Computed values

At the PBEsol level, tetragonal FePt4Zn intermetallic (P4/mmm, no. 123) (-1.5% biaxial strain in the (001) plane) shows a cell parameter a of 2.704 Å, a lattice parameter c of 11.46 Å, a ρ of 17.88 g/cm3, an average nearest-neighbor distance of 2.640 Å, a shortest Zn–neighbor distance in the first coordination shell of 2.658 Å and a distance from zinc to the furthest atom in its first coordination sphere of 2.704 Å.
According to r2SCAN, trigonal Cu2Ag7 intermetallic (P-31m, no. 162) (at 6 GPa) has a cell parameter a of 4.849 Å, a lattice parameter c of 6.781 Å, a ρ of 10.61 g/cm3, an average nearest-neighbor distance of 2.727 Å, a shortest Ag–neighbor distance in the first coordination shell of 2.725 Å and a distance from silver to the furthest atom in its first coordination sphere of 2.888 Å.